DFT results

compound  space group  method  result
AlAg2Sc3  P4/mmm, No. 123  r2SCAN  stiffness matrix element C11 113 GPa; stiffness matrix element C12 70.0 GPa; stiffness matrix element C13 74.3 GPa; stiffness matrix element C33 116 GPa; stiffness matrix element C44 60.1 GPa; stiffness matrix element C66 60.6 GPa
Al5Ca4  P6_3/mmc, No. 194  r2SCAN  interband ε_2 at 3 eV 11; interband ε_2 at 5 eV 5.0